Mg2SrP2O8 (space group P-3) | DFT-PBEsol | lowest Γ-point phonon frequency excluding acoustic modes (imaginary reported as negative) 75.17 cm⁻¹ | mean clamped-ion dielectric constant 2.467 | directionally averaged lattice thermal conductivity κ_L at 300 K 1.664 W m-1 K-1 | κ_ph(300 K) perpendicular to the c axis 1.688 W m-1 K-1 | c-axis phonon thermal conductivity κ_ph at T = 300 K 1.615 W m-1 K-1 | average lattice thermal conductivity of the isotopically pure crystal at 300 K 1.666 W m-1 K-1